{"formula": "tantalum nitride", "sg": "P-62m, hexagonal", "case": "substitutional Ge on the N site (Ge_N)", "xc": "DFT-r2SCAN", "Bader charge of Ge [e]": -1.03, "magnetic moment of Ge [μB]": 0, "relaxation volume [Å³]": 15.1, "shortest Ge-Ta distance [Å]": 2.29, "shortest Ge-N distance [Å]": 2.84}
{"formula": "Ge(100)-(2×1) with every dimer capped by one OH and one H, the OH groups aligned on one side of the row", "case": "surface Ge atom (bonded to 3 Ge, and to Cl of the adsorbate; 1.7 Å below the adsorbate-free surface's top heavy atom) beside reacted HCl (split into Cl (on Ge) and H2O (with OH from the slab, with no bond to the surface)), surface coverage 0.78 nm⁻²", "xc": "r2SCAN on r2SCAN+rVV10 geometries", "remark": "other products may be lower", "Bader charge of Ge (ground state) [e]": 0.42, "Bader charge of Ge (with the core hole, counting its charge) [e]": 0.17}
{"formula": "hexagonal lanthanum oxide", "case": "Ge–Al defect pair (Ge_La–Al_La), charge -3, atom: Ge with 2 O at 1.96 to 2.09 Å and 1 La at 3.24 Å, part of the defect", "xc": "DFT-r2SCAN", "Bader charge of Ge (ground state) [e]": 0.20}
{"formula": "C-type yttrium oxide", "case": "Hf–Ge defect pair (Hf_Y–Ge_Y), charge 0, on the Y site with 6 O at 2.28 Å and the Y site with 6 O at 2.25 to 2.33 Å, atom: Ge with 3 O at 2.00 to 2.05 Å, part of the defect", "xc": "DFT-r2SCAN", "Bader charge of Ge (ground state) [e]": 1.28}
{"formula": "single interstitial Ge atom in a-NbN", "case": "relaxed from the largest voids, site-averaged", "xc": "DFT-r2SCAN", "remark": "a learned potential made the glass", "Bader charge of Ge (at the easiest hop's saddle) [e]": 0.01, "Bader volume of Ge (at the easiest hop's saddle) [Å³]": 16.8, "magnetic moment of Ge (at the easiest hop's saddle) [μB]": 0, "distance from Ge to its nearest atom (at the easiest hop's saddle) [Å]": 2.01}